{"compound": "a-Ga-Zn-O (cation ratio Ga:Zn = 2:1)", "system": "Ga atom (bonded to 4 O; 3.69 Å from the defect) at interstitial H (charge -1; as H on metal; nearest metals Ga at 1.6 Å, Zn at 1.8 Å, Ga at 2.9 Å, Ga at 3.2 Å and Zn at 3.2 Å)", "method": "r2SCAN", "remark": "such values missed their lab check; a learned potential made the glass; usually not the lowest form at this charge", "nuclear quadrupole coupling constant C_Q of ⁷¹Ga [MHz]": 15.3, "asymmetry parameter η of the electric field gradient tensor": 0.21}
{"compound": "product complex for the gas-phase ligand-exchange reaction VOCl₃ + Al(C₂H₅)₃ → VO(C₂H₅)Cl₂ + Al(C₂H₅)₂Cl", "system": "in the singlet electronic state", "method": "r2SCAN-D4//ωB97X-D3(BJ)", "remark": "not checked against measurements", "enthalpy relative to the separated reactants at 298 K [kJ mol⁻¹]": -143.5}
{"compound": "bixbyite indium oxide", "system": "interstitial Cr diffusion, path: the lowest for long-range travel, charge +3", "method": "r2SCAN", "remark": "depends on the cell's size; a rival form or path lies close; the supercell may bias an open shell's anisotropy; not checked against measurements", "energy barrier to migration with the cell volume changed hydrostatically by -1.5% [eV]": 1.743, "energy barrier to migration with the cell volume changed hydrostatically by +1.5% [eV]": 1.577, "activation energy for migration in the most favorable orientation, (001) biaxial strain of -2% [eV]": 1.470, "activation energy for migration in the most favorable orientation, (001) biaxial strain of +2% [eV]": 1.139, "migration energy at -1% strain under uniaxial stress along [110], most favorable orientation [eV]": 1.544, "migration energy at +1% strain under uniaxial stress along [110], most favorable orientation [eV]": 1.555}
{"compound": "Ti_2 on tetragonal W₂N (β-Mo₂N type), clean (001) surface", "system": "most stable configuration found, no reaction with the surface", "method": "r2SCAN+rVV10", "remark": "this method missed its lab check; the intact adatom is only metastable; rests on an intact structure that is metastable against reacting with the surface; the slab's magnetism may be an artefact; the surface is metastable, as it has a lower form", "energy released per atom when isolated adatoms aggregate into the cluster (positive if exothermic) [eV]": 0.08, "single-atom removal energy, referenced to an isolated adatom on the surface [eV]": 0.17}
{"compound": "bare, unpassivated (0001) surface of the α polymorph of Al₂O₃", "system": "surface O atom (bonded to 3 Al, and to C of the adsorbate; 0.1 Å below the adsorbate-free surface's top heavy atom) beside intact adsorbed CH2, 0.73 nm⁻² coverage", "method": "r2SCAN ΔSCF on r2SCAN+rVV10 geometries", "O 1s core ionization energy (relative to the vacuum level of the surface with no adsorbate, calibrated using one experimental peak) [eV]": 536.81, "O 1s binding energy shift relative to the substrate peak [eV]": 1.47, "O 1s XPS shift due to initial-state effects, measured from the substrate's own peak [eV]": 1.25, "final-state term of ΔE_B(O 1s) relative to the substrate peak [eV]": 0.22}
{"compound": "zircon-type ZrSiO₄", "system": "H interstitial complexed with a Zr vacancy defect, charge -1, atom: Zr with 7 O at 1.98 to 2.24 Å, 3.6 Å from the defect", "method": "PBEsol ΔSCF on r2SCAN geometries", "remark": "such values missed their lab check, which had only other elements", "Zr 3d BE shift vs. pristine crystal [eV]": -0.44}
{"compound": "amorphous indium gallium zinc oxide with an atomic ratio of In:Ga:Zn = 5:1:6", "system": "In atom (bonded to 5 O; 3.64 Å from the defect) at interstitial H (charge +1; as a hydroxyl; nearest metals Zn at 2.4 Å, In at 2.5 Å, In at 2.6 Å, In at 2.7 Å and In at 3.0 Å)", "method": "LAK on r2SCAN geometries", "remark": "such values missed their lab check, which had only other elements; a learned potential made the glass; the structure isn't a minimum in HSE06", "C_Q (e²qQ/h) of ¹¹⁵In [MHz]": 231}
{"compound": "Mo3Si", "space_group": "Pm-3n", "system": "free-standing 0.43 nm diameter [110] nanowire, 7 atoms per repeat, as Mo5Si2, 300 K, current along the wire", "method": "r2SCAN", "remark": "not checked against measurements; magnetic here, unlike the bulk, perhaps spuriously; functionals differ widely on its moments; a lower magnetic state may have been missed", "ballistic conductance for a Fermi level shift of -0.2 eV [G₀]": 0.0062, "ballistic conductance for a Fermi level shift of -0.1 eV [G₀]": 0.0001, "ballistic conductance for a Fermi level shift of +0.1 eV [G₀]": 0.0001, "ballistic conductance for a Fermi level shift of +0.2 eV [G₀]": 0.0045}
{"compound": "4H-SiC", "space_group": "P63mc", "system": "Nb on Si's site, 4H polytype, charge -1, spin 1, on the quasi-cubic site of Si, about C3v symmetry, nucleus: Nb with 5 C at 2.08 to 2.78 Å, part of the defect and with the most spin", "method": "r2SCAN on HSE06 geometries", "remark": "transition-metal guests' couplings missed their lab check; the orbital term is left out, and may be large; in a test radical the isotropic part was over 25% off the all-electron value", "axial part (A∥ − A_iso)/2 of the niobium-93 hyperfine tensor [MHz]": 18.7}
{"compound": "C", "space_group": "Fd-3m", "system": "Mg on C's site next to Si on C's site, in its lowest form at each charge", "method": "DD-r2SCAN", "relaxation volume for q = +1, E_F at the VBM [Å3]": 15.8, "defect relaxation volume in charge state +1 at E_F = E_CBM [Å3]": 16.7, "biaxial strain coefficient of the defect formation energy ((001) plane, tensile positive), lowest value over all orientations, charge state +1, Fermi energy at the valence-band edge [meV/%]": -898, "biaxial strain coefficient of the defect formation energy ((001) plane, tensile positive), highest value over all orientations, charge state +1, Fermi energy at the valence-band edge [meV/%]": -790, "strain derivative of the defect formation energy for uniaxial stress along [110] (tensile strain positive), charge state +1, E_F at the VBM, minimum over defect orientations [meV/%]": -586, "max. dE_f/dε over orientations (uniaxial stress ∥ [110], tensile ε > 0, q = +1, E_F = E_VBM) [meV/%]": -226}
{"compound": "bare amorphous InGaZnO₄", "system": "band of the antisymmetric deformation of CH3 bonded to Ga (2 modes per cell) at the reacting site after the step AlMe2* → AlMe* + Me* (earlier: AlMe3 monomer dissociates at its bond to Me), simulation cell of 1.2 nm²", "method": "r2SCAN+rVV10", "remark": "not checked against measurements; one small patch, and a learned potential made the glass; the product may have lower forms", "integrated IR absorption intensity per cell, polarised along the surface normal [km/mol]": 2.0}
{"compound": "wurtzite gallium nitride", "system": "Ga vacancy defect complexed with Si incorporated on the Ga sublattice, charge -2, C1 symmetry, local vibrational mode: the 6th highest of 6 found about its light atoms, in a phonon gap", "method": "r2SCAN", "remark": "its lab check passed, but had no case like this; the defect has a further local mode, which wasn't calculated", "vibrational frequency in the harmonic approximation [cm-1]": 402, "wavenumber ν̃ in the harmonic approximation (Si-30 replacing Si-28 on the defect's Si site) [cm-1]": 396}
{"compound": "Al(CH₃)₂ClF + RuF₄ → Ru(CH₃)F₄ + Al(CH₃)ClF reaction with all species adsorbed on Al/Ru-terminated RuAl(110)", "method": "rev-vdW-DF2", "remark": "this method puts whole depositions too far uphill; an adsorbate has partly split", "energy of reaction with all species adsorbed separately [eV]": -0.13}
{"compound": "(101)-oriented alpha-cristobalite SiO₂ with 4.9 Q3 Si-OH surface sites per nm²", "system": "band of the antisymmetric C-H stretch of CH3 bonded to Si (6 modes per cell) at the reacting site after the step Hf-O-H* + SiMe3(NMe2) → Hf-O-SiMe3* + HNMe2 (earlier: HfCl4 binds at O-H and loses Cl as HCl, then H2O replaces the grafted group's Cl with OH, releasing HCl (three times)), simulation cell of 1.6 nm²", "method": "r2SCAN+rVV10", "remark": "such values missed their lab check in r2SCAN+rVV10; the product may have lower forms", "harmonic wavenumber of the lowest mode in the band [cm-1]": 3087, "ν̃_harm of the band's highest-wavenumber component [cm-1]": 3103}
{"compound": "freestanding anatase (I41/amd) TiO₂ (101) slab with 6 cation layers", "system": "2×1 surface cell, unpassivated surfaces, 1 Sr_Ti and 1 V_O per 39 Å² supercell, dopants in the central layers of the slab", "method": "LDA on r2SCAN+rVV10 geometries", "remark": "not checked against measurements", "solution energy (taking up rock-salt SrO and giving off rutile TiO2) [eV per Sr]": 1.518, "vacuum-level step change abs(ΔE_vac(doped) − ΔE_vac(undoped)) [eV]": 0.38}
{"compound": "a-In-Ga-O (cation ratio In:Ga = 3:1)", "system": "In atom (bonded to 6 O; to 7 O without the defect; 2.64 Å from the defect) at interstitial H (charge -1; as a hydroxyl; nearest metals In at 2.5 Å, In at 2.6 Å, In at 2.8 Å, In at 3.0 Å and In at 3.3 Å)", "method": "r2SCAN", "remark": "not checked against measurements; a learned potential made the glass; it may ionize in a larger cell; metals trap two of the electrons, and in HSE06 such forms are almost never as stable as charge +1; without the cell's charged background, about 0.2 eV higher per unit of positive charge; with the core hole its sign may differ", "initial-state In 1s core-level shift (CLS) from the mean In binding energy in the defect-free film [eV]": 0.02, "In 1s binding energy shift in the initial-state approximation, relative to the same atom without the defect [eV]": 0.13}
{"compound": "the aqueous cleavage of the Si-O bond of Si(CH3)F2-OSiH3 (a cluster model of a low-k organosilicate) by HF", "system": "3 further explicit waters, etchant at 1 mol/L, associative path", "method": "DLPNO-CCSD(T)/CBS//B3LYP-D4 plus ωB97M-V/SMD solvation", "remark": "this method missed its lab check", "free energy of the pre-reaction complex with respect to the isolated reactants at 25 °C [kJ mol⁻¹]": 37.0, "G(TS1) − ΣG(isolated reactants) at 25 °C (Si–F bond formation and 2 H transfers) [kJ mol⁻¹]": 63.7, "ΔG(INT1, adduct) at 25 °C relative to separated reactants [kJ mol⁻¹]": 52.5, "G(TS2) − G(separated reactants) for H transfer at 25 °C [kJ mol⁻¹]": 60.2, "ΔG(separated reactants → adduct Int2) at 25 °C [kJ mol⁻¹]": 51.4, "relative Gibbs energy of TS3 (Si-O scission, 25 °C, separated reactants = 0) [kJ mol⁻¹]": 51.4}
{"compound": "SiO2 on Si(001) under 1.5% biaxial compression", "system": "Si atom (bonded to 4 Si at 2.35 to 2.56 Å; 3.5 Å from the defect's centre; 7.6 Å into the Si from the interface) at a Si vacancy (charge 0; 7.7 Å into the Si from the interface) in a stack", "method": "r2SCAN ΔSCF on HSE06 geometries", "remark": "atoms' shifts narrowly missed their lab check; one small model of the interface; the frozen core made Si's shifts 12% too large in test molecules", "Si 2p BE shift vs. the same atom without the defect [eV]": 0.15}
{"compound": "cubic BN (F-43m) containing 5.3×10²¹ cm⁻³ substitutional Be on B sites (6.25% site fraction)", "system": "neutral dopants on a regular lattice, r2SCAN cell of the dopant-free crystal, SOC off", "method": "TASK on r2SCAN geometries", "remark": "not checked against measurements", "number of free holes contributed by each dopant atom": 1}
{"compound": "the aqueous cleavage of the Sc-O bond of ScCl2(H2O)-OSc(OH)2(H2O) (a cluster model of Sc2O3) by OH⁻", "system": "3 further explicit waters, etchant at 1 mol/L, hydrolysis", "method": "r2SCAN-D4/SMD//B3LYP-D4", "remark": "this method missed its lab check; the metal has fewer neighbors than in many solids, so may react far more easily than its film; the metal may hold too few waters; ωB97M-V's barriers on metals are below measured ones; forms with a further bridge, which can be much lower, were left out", "Gibbs free energy barrier at 25 °C (largest rise from the reactants or any preceding minimum) [kJ mol⁻¹]": 43.7, "log₁₀(k_TST/s⁻¹) per bond (25 °C, [etchant] = 1 M)": 5.1}
{"compound": "the gas-phase protolysis MoH(O)2Br + H2 → MoH2(O)2 + HBr", "method": "collision-limit rate theory on PBE0-D3(BJ)//ωB97X-D3(BJ)", "remark": "the same calculation in ωB97M-V missed its lab check on rates; no saddle was found, and the real rate may be far lower", "upper bound on log10(k_∞/cm³ molecule⁻¹ s⁻¹) at 100 °C": -28.7, "upper bound on log10(k_∞/cm³ molecule⁻¹ s⁻¹) at 200 °C": -24.5, "upper bound on log10(k_∞/cm³ molecule⁻¹ s⁻¹) at 300 °C": -21.7, "upper bound on log10(k_∞/cm³ molecule⁻¹ s⁻¹) at 400 °C": -19.8}
{"compound": "clean Ru(0001) surface", "system": "band of the antisymmetric W-F stretch of F bonded to Ru and W (the higher in wavenumber of 2 such; one mode per cell) at the reacting site after the step WF6 → WF5* + F*, simulation cell of 1.0 nm²", "method": "r2SCAN+rVV10", "remark": "not checked against measurements; the product may have lower forms", "integrated IR absorption intensity per cell, polarised along the surface normal [km/mol]": 0.0}
{"compound": "amorphous indium gallium zinc oxide with an atomic ratio of In:Ga:Zn = 3:2:1", "system": "O atom (bonded to 2 In and 1 Ga; to 2 In and 2 Ga without the defect; 2.18 Å from the defect) at an O vacancy (charge +2; the missing O was bonded to 1 In and 2 Ga; nearest metals In at 1.9 Å, Ga at 2.2 Å, Ga at 2.7 Å, Ga at 3.4 Å and Ga at 3.5 Å)", "method": "HSE06 on r2SCAN geometries", "remark": "such values missed their lab check; a learned potential made the glass; includes a lasting rearrangement of the glass", "¹⁷O C_Q [MHz]": 4.60}
{"compound": "a-In-Zn-O (cation ratio In:Zn = 5:1)", "system": "O atom (bonded to 3 In; 3.26 Å from the defect) at two interstitial H from a split H2 (charge 0; as one H on metal and a hydroxyl; the metals nearest to either H are In at 1.8 Å, Zn at 2.3 Å, Zn at 2.4 Å, In at 2.8 Å and In at 2.8 Å)", "method": "r2SCAN", "remark": "not checked against measurements; a learned potential made the glass; with the core hole its sign may differ", "initial-state O 1s core-level shift (CLS) from the mean O binding energy in the defect-free film [eV]": 0.31, "O 1s binding energy shift in the initial-state approximation, relative to the same atom without the defect [eV]": -0.04}